With PET-OMat-S (machine-learned potential), we obtain for NiIn2TiO6 (P-6m2, #187) a Voigt–Reuss–Hill shear modulus of 37.97 GPa, a Hill Young's modulus E_H of 105.3 GPa, an elastic stiffness constant C11 of 199.8 GPa, an elastic stiffness constant C12 of 158.5 GPa, an elastic stiffness constant C13 of 120.5 GPa and an elastic stiffness constant C33 of 202.4 GPa.